- Zr2Ti3Ge4 (P21/c), (010) surface, 10.3 Å film: HSE06 electronic density of states near the Fermi level (within about 0.2 eV) 0.494 states/eV per atom
- GaZn2Au, thin (110)-oriented layer, approximately 7 Å thick, with Ag on the outermost Au sites: HSE06 electronic density of states near the Fermi level (within about 0.2 eV) 0.233 states/eV per atom
- Ti5Ru4Ga (P4/mmm), (110) surface, 8.7 Å film: r²SCAN electronic density of states near the Fermi level (within about 0.2 eV) 0.690 states/eV per atom
- (11-20) rhombohedral ZnTaTiC surface (R3m), 9.2 Å slab: r2SCAN+SOC electronic density of states near the Fermi level (within about 0.2 eV) 0.536 states/eV per atom